Simulation summary

With r²SCAN, we obtain for Ba2GaTaO6 (barium gallium tantalum oxide) (space group Fm-3m, No. 225) (remark: doubtful) a mean electron effective mass of 1.24 electron masses.

With GGA-PBEsol, we obtain for BSi2P (space group I-42d) (+2.4% uniaxial strain along [100], other dimensions held) an energy relative to the unstrained cell of 5.620 meV/atom and a uniaxial stress, positive in tension of 5.215 GPa.

Calculations on KHBr2 (space group R-3m, No. 166) with HSE yield a lowest optical phonon at the zone centre (negative if imaginary) of 51.58 cm⁻¹.

Calculations on TaWTi2Si4 (tantalum tungsten titanium silicide) (space group Pmm2, No. 25) with GGA-PBEsol yield a density of states within about 0.2 eV of the Fermi level of 0.460 states/eV per atom.

Calculations on Nb5Mo3 intermetallic (space group P4/mmm, No. 123) with HSE12s yield a bulk modulus of 220 GPa.

With BLYP, we obtain for CoAuNi intermetallic (space group I4mm, No. 107) a density of states within about 0.2 eV of the Fermi level of 1.168 states/eV per atom, a mean Fermi velocity of 2.405 10⁵ m/s, a spin polarisation near the Fermi level of -72.84 % and a largest spin moment on one atom of 1.814 μB.

Calculations on Rh5Cu intermetallic (space group P4/mmm, No. 123) with HISS yield a lowest optical phonon at the zone centre (negative if imaginary) of 89.62 cm⁻¹.

With r²SCAN, we obtain for Sc2SbS (space group R3m, No. 160) a formation energy of -1.4 eV per atom.

With DD-r2SCANH, we obtain for KMgTeI (space group P3m1, No. 156) a theoretical band gap of 4.4 eV.

With HSE, we obtain for ScZrNi2 (space group P4/mmm) (remark: without LO-TO splitting) a highest zone-center phonon frequency of 251 cm⁻¹.

With r2SCAN+rVV10, we obtain for VSb2 (vanadium antimonide) (space group I4/mcm, No. 140) (in the unit cell of FeSb2) a density of states within about 0.2 eV of the Fermi level of 0.716 states/eV per atom.

With HSE, we obtain for Ga6PAs5 (space group P-4m2, No. 115) (in the unit cell of Al6PAs5) a theoretical smallest direct gap of 1.534 eV.